First-principles data

| compound | case | method | remark | stable charge with the Fermi level at the VBM of amorphous Si3N4 [e] |
|---|---|---|---|---|
| N vacancy with added Cl near the interface of SiO2 on Si3N4 | within non-crystalline SiO<sub>2</sub>, 1.1 Å from interface no. 1 | DFT-r2SCAN | one site in one model; shallow levels aren't counted | 2 |